Simulation summary

r²SCAN run on SrAuZnGa₂ (I-4m2) finished: ρλ along the worst axis = 12.8 ×10⁻¹⁶ Ω m²
r²SCAN run on LaRhPdSb₂ (P4/nmm) finished: ρλ along the worst axis = 38.4 ×10⁻¹⁶ Ω m²
r²SCAN run on Sr4PdGa (C2/c) finished: ρλ along the worst axis = 51.0 ×10⁻¹⁶ Ω m², current spin polarization = 7 %
r²SCAN run on Fe₃Pd₆Au (P2₁/m) finished: ρλ along the worst axis = 20.1 ×10⁻¹⁶ Ω m², current spin polarization = 80 %
r²SCAN run on Sc2Ge (P4/nmm) finished: ρλ along the worst axis = 37.3 ×10⁻¹⁶ Ω m², current spin polarization = -2 %
r²SCAN run on MgZr₄Se₈ (C2/m) finished: ρλ along the worst axis = 328 ×10⁻¹⁶ Ω m²
r²SCAN run on MgIr₄Zn₂Sn (P4/mmm) finished: ρλ along the worst axis = 13.3 ×10⁻¹⁶ Ω m²
r²SCAN run on ZrTiMo₁₄ (Cmmm) finished: ρλ along the worst axis = 11.7 ×10⁻¹⁶ Ω m²
r²SCAN run on Mg2Pd2Zn (Immm) finished: ρλ along the worst axis = 16.6 ×10⁻¹⁶ Ω m²
r²SCAN+rVV10 run on Y₄CuTe₃ (Cmmm) finished: ρλ along the worst axis = 33.5 ×10⁻¹⁶ Ω m²
r²SCAN run on La4PdAl (P21/m) finished: ρλ along the worst axis = 26.7 ×10⁻¹⁶ Ω m²
r²SCAN run on Ti5Ga2P2 (Cmce) finished: ρλ along the worst axis = 29.7 ×10⁻¹⁶ Ω m²
r²SCAN run on LaPd₆B (R-3m) finished: ρλ along the worst axis = 30.2 ×10⁻¹⁶ Ω m²
r²SCAN run on PaCo2SiC (Cmcm) finished: ρλ along the worst axis = 31.2 ×10⁻¹⁶ Ω m²
r²SCAN run on AgBi₂TeO₈ (C2/m) finished: ρλ along the worst axis = 51.6 ×10⁻¹⁶ Ω m²
r²SCAN run on Ca3Ir3Ge8 (C2/m) finished: ρλ along the worst axis = 42.1 ×10⁻¹⁶ Ω m²
r²SCAN run on Sc₃CuAg₂ (P4/mmm) finished: ρλ along the worst axis = 11.5 ×10⁻¹⁶ Ω m²
r²SCAN run on Sr2ZnSi (Amm2) finished: ρλ along the worst axis = 54.8 ×10⁻¹⁶ Ω m², current spin polarization = 26 %
r²SCAN run on Ca₂PtCu₄Ge₃ (P-4m2) finished: ρλ along the worst axis = 58.7 ×10⁻¹⁶ Ω m²
r²SCAN run on VNi₅In (P4/mmm) finished: ρλ along the worst axis = 40.8 ×10⁻¹⁶ Ω m²
r²SCAN run on Sc3Rh2Ge4 (C2/m) finished: ρλ along the worst axis = 40.9 ×10⁻¹⁶ Ω m²
r²SCAN run on MgSc5N6 (C2/m) finished: ρλ along the worst axis = 22.8 ×10⁻¹⁶ Ω m²
r²SCAN run on Fe₇Co₄Ga (P-1) finished: ρλ along the worst axis = 12.7 ×10⁻¹⁶ Ω m², current spin polarization = 76 %
r²SCAN run on Tm₂Zn₁₇ (P6₃/mmc) finished: ρλ along the worst axis = 21.0 ×10⁻¹⁶ Ω m²
r²SCAN run on YRh4B (P6/mmm) finished: ρλ along the worst axis = 13.6 ×10⁻¹⁶ Ω m²
r²SCAN run on Y3Pd7 (C2/m) finished: ρλ along the worst axis = 22.0 ×10⁻¹⁶ Ω m²
r²SCAN run on Y3Zn3Ga8 (Immm) finished: ρλ along the worst axis = 20.8 ×10⁻¹⁶ Ω m²
r²SCAN run on Cr2FeRh9 (P4/mmm) finished: ρλ along the worst axis = 10.4 ×10⁻¹⁶ Ω m², current spin polarization = 1 %
r²SCAN run on CaPd₂Ga (R-3m) finished: ρλ along the worst axis = 18.7 ×10⁻¹⁶ Ω m²
r²SCAN run on NbMnRh6 (P4/mmm) finished: ρλ along the worst axis = 11.3 ×10⁻¹⁶ Ω m²
r²SCAN run on Ca₂AgSi₃ (Fddd) finished: ρλ along the worst axis = 102 ×10⁻¹⁶ Ω m²
r²SCAN run on Sc₅Sb₃N (P6₃/mcm) finished: ρλ along the worst axis = 33.3 ×10⁻¹⁶ Ω m², current spin polarization = 13 %